{"formula": "monoclinic HfO2", "sg": "P21/c", "case": "(H_i + H_i) complex, net spin 0 μB at charge +2 and 1 μB at charge +1", "xc": "HISS", "remark": "one charge is never the lowest (negative U); the pair isn't bound at some charges", "mass-weighted atomic displacement between the relaxed +2 and +1 charge states [amu^½ Å]": 2.39, "maximum atomic displacement between charge states +2 and +1 [angstrom]": 0.19}
{"formula": "β-Si3N4", "case": "Ag_Si center, net spin 4 μB at charge +1 and 3 μB at charge 0", "xc": "HSE", "remark": "the spin is unsure", "mass-weighted atomic displacement between the relaxed +1 and 0 charge states [amu^½ Å]": 1.58, "maximum atomic displacement between charge states +1 and 0 [angstrom]": 0.12}